At the PET-OMat-S (machine-learned potential) level, HfZrNi2Cu2Al2 (P-3m1) (2 + 2 superlattice) shows a Hill shear modulus of 64.05 GPa, an E_VRH of 166.0 GPa, a c11 of 226.1 GPa, a c12 of 95.73 GPa, a c13 of 86.33 GPa and a c33 of 229.8 GPa.

According to PBEsol+DMFT, MgVIrZn (F-43m) has a maximum long-time d-shell magnetic moment in the paramagnetic phase of 0.257 μB, a largest instantaneous d-shell magnetic moment of 2.037 μB and a quasiparticle mass renormalisation of 1.386.

At the DFT (PBEsol) level, YGaSi2 (P4/mmm) shows an enthalpy of formation of -0.40 eV atom⁻¹.

At the MS1 level, Ba3PtPd8 (R-3m) shows a density of electronic states g(E) within roughly 0.4 eV on either side of the Fermi level of 0.614 states/eV per atom.

According to MS-PBEl, Fe2CoGa (F-43m) has a 589 nm reflectivity of 61.43 %, an index of refraction at 589 nm of 3.008, an optical constant k at λ = 589 nm of 3.890, an index of refraction at 193 nm of 1.717 and an optical constant k at λ = 193 nm of 1.589.

At the DFT (r2SCAN) level, Li4SiGeTe6 (Pmm2) (superlattice, 2/2 stacking) shows a mean atomic volume of 30.0 Å³/atom.

At the DFT (PBEsol) level, HfZrNi2Si4 (P4mm) shows a mean atomic volume of 14.7 Å³/atom.

At the DFT (r2SCAN) level, CaCo2Ga2 (Fddd) shows an enthalpy of formation of -0.17 eV atom⁻¹.